r2SCANh gives monoclinic In2GeSe4 in C2/m a volume of 25.2 Å³ per atom.
a hydrogen-like model (on r2SCAN+rVV10's band mass) gives an In atom occupying a Sn lattice site in tetragonal ordered Mg0.5Cd0.5SnAs2 in I-4 (remark: a hydrogen-like estimate) a defect's deepest level, from the nearer band edge of 0.02 eV and a In's acceptor level above the valence-band top of 0.02 eV.
r2SCAN+rVV10 gives the (130) orthorhombic Sr2F5 surface in Ibam a surface energy of 0.65 J/m².
r2SCAN+U predicts that rhombohedral Ti2MnCaO6 in R3 has a largest atomic moment of 4.17 μB, a magnetisation of 0.00 T and a lead of parallel spins over the best other order of -2 meV per magnetic atom.
DFT-HSE06 gives triclinic ZnMgB2O5 in P-1 a theoretical band gap of 6.23 eV.
r2SCAN+rVV10 predicts that the (01-15) surface of Cs6BaBr8 in R-3 has a surface energy of 0.19 J/m².
DFT-PBEsol gives the (130) tetragonal Zr3P surface in P4_2/n a work function of 3.56 eV.
DFT-r2SCAN gives Ti3O5 in C2/m (no spin) a density of 4.30 g/cm³ and a states at Fermi level of 0.426 per eV per atom. Experiment gives Ti3O5 (monoclinic, C2/m) a density of 4.24 g/cm³ (X-ray density).